DFT results

| compound | space group | method | calculated band gap including spin-orbit coupling [eV] |
|---|---|---|---|
| Cd3SrCs4F12 | Im-3m, cubic | HSE06 hybrid DFT | 6.03 |
| LuAcSe2 | R-3m | r²SCAN+rVV10 | 0.00 |
| SnHf5Sb2 | I4/mcm, tetragonal | r2SCAN meta-GGA | 0.00 |
| Au2Cu | I4/mmm, tetragonal | r2SCAN meta-GGA | 0.00 |
| IrTa3Zr2 | P6_3/mmc, hexagonal | r2SCAN meta-GGA | 0.00 |
| Ga3IrMg2 | R-3m, rhombohedral | r2SCAN meta-GGA | 0.00 |
| Mg3Au | P63cm | r2SCAN meta-GGA | 0.00 |
| AuAg3F8 | C222, orthorhombic | r2SCAN meta-GGA | 0.00 |
| Sn3Rh9La3Si2 | P-62m, hexagonal | r2SCAN meta-GGA | 0.00 |
| CmSbO4 | P2_1/c, monoclinic | r2SCAN meta-GGA | 1.47 |
| Al2Ta | Cmcm, orthorhombic | r2SCAN meta-GGA | 0.00 |
| Au2NiTi | Pmmn, orthorhombic | r2SCAN meta-GGA | 0.00 |
| ULi2Te3 | C2/m, monoclinic | r²SCAN+rVV10 | 0.00 |
| HfTi | Cmcm | r2SCAN meta-GGA | 0.00 |
| PtTeCl | P42/mmc | HSE06 hybrid DFT | 0.00 |
| Au2Ru3Y8 | Cmmm, orthorhombic | r2SCAN meta-GGA | 0.00 |